Calculated properties

crystal; space group; measured; functional; result
rhombohedral Pb2Na2O3; R3c; -; DFT (r2SCAN); "theoretical density 6.38 g/cm3; cohesive energy of the solid 3.65 eV per atom"
tetragonal Pd2BaP4; I4/mmm; -; r2SCAN+rVV10; "theoretical density 5.70 g/cm3; ΔE vs. competing phases 7 meV per atom; cohesive energy of the solid 4.38 eV per atom; DOS at E_F 0.24 per eV per atom"
cubic strontium fluoride; Fm-3m; density 4.24 g/cm³ (fluorite); DFT (r2SCAN); "theoretical density 4.31 g/cm3; ΔE vs. competing phases -873 meV per atom"
cubic RuMg2Ge; F-43m; -; DFT (r2SCAN); "theoretical density 5.96 g/cm3; ΔE vs. competing phases 292 meV per atom; cohesive energy of the solid 3.41 eV per atom; DOS at E_F 0.64 per eV per atom"